Simulation summary

bare wurtzite ZnO(101̄0) surface, surface Zn atom (bonded to 3 O, and to S of the adsorbate; 0.1 Å above the adsorbate-free surface's top heavy atom; Zn-O 1.96 to 2.09 Å, Zn-adsorbate S 2.34 Å) beside reacted H2S (split into SH (on Zn) and H (on O)), at a coverage of 0.75/nm²
functional: HSE06 ΔSCF on r2SCAN+rVV10 geometries
remark: its lab check passed, but had no case like this; its calibration, in a metal, may not carry over; other products may be lower
Zn 2p3/2 binding energy (referenced to the vacuum level of the adsorbate-free surface, calibrated to one measured line): 1026.97 eV